At the MACE-MPA-0 (machine-learned potential) level, La2Cu5PdNi4 [Cmmm, No. 65] shows a volume per atom of 16 Å³/atom. At the LDA level, a neutral Si vacancy (site 3 of 3) in ordered Sn0.375Ge0.25Si0.375 [P3m1, No. 156] (32-atom cell, from the pure elements) shows an E_form of 0.0 eV. According to PBEsol, the (11-20) surface of Zr3NbC2N2 [R-3m] (6.4 Å film) has a vacuum work function of 3.4 eV. At the r2SCAN+D3(BJ)-ATM level, a neutral Zn vacancy (next to 4 Te) in CdZn2STe2 [P3m1, No. 156] (24-atom cell) shows a computed largest energy gap near the Fermi level of 1.200 eV and a computed ε(lowest unoccupied) − ε(highest occupied) of 0.000 eV. According to PBEsol, Se substituting for As in Ba2ZnAsSb [P2_1/m, No. 11] (12.5% Se) has a computed ε(lowest unoccupied) − ε(highest occupied) of 0.000 eV. According to MACE-MPA-0 (machine-learned potential), neutral Li in an interstitial position in PbRuTeO6 [P312, No. 149] (27-atom cell, from the pure elements) has an E_form of -2.1 eV. According to r2SCAN+D3(BJ), Y4Ag4SeS3Te4 [Pm] has a direction-averaged hole mass mh (harmonic mean) of 0.572 m_e and an alloy formation enthalpy from the R-3m parent compounds YAgSeTe and YAgSTe of 3.551 meV per atom. At the r2SCAN+SOC level, the (1 0 0) surface of Ti2Pt [I4/mmm, No. 139] (9.4 Å film) shows a vacuum work function of 3.8 eV.